Simulation summary

- perovskite SrHfO3 with 4 Hf replaced by Sn in a supercell of 8 formula units, one SQS realization, zero-stress geometry, s.g. P-1: HSE06 on r²SCAN+rVV10 geometries (remark: not checked against measurements) calculated band gap 5.02 eV
- antipolar orthorhombic Pbca Hf0.25Zr0.75O2 with a germanium cation fraction of 3.12%, fully relaxed Zr24Hf7GeO64 supercell, one special quasi-random structure: HSE06 on r²SCAN+rVV10 geometries (remark: not checked against measurements) calculated band gap (counting any defect levels) 5.10 eV
- rocksalt MgO with 2 Ti_Mg and 2 V_Mg per 16 f.u., energetically most favorable arrangement found, stress-free cell (C2/m): DD-PBE0 on r²SCAN+rVV10 geometries (remark: not checked against measurements) calculated band gap 5.59 eV
- perovskite SrTiO3 with 4 Sr replaced by Ba in a supercell of 8 formula units, one quasi-random cell, (111) film at 0% biaxial strain, space group Cc: DD-PBE0 on r²SCAN+rVV10 geometries (remark: not checked against measurements; for one orientation of the dopants) calculated band gap 3.58 eV